Simulation summary

Within GGA-PBEsol, PdSn2Sr (Cmcm) is found to have a lowest optical phonon at the zone centre (negative if imaginary) of 34.22 cm⁻¹. AgIrS2 (P-3m1) was studied in vdW-DF-cx, where its lowest optical phonon at the zone centre (negative if imaginary) equals 28.04 cm⁻¹.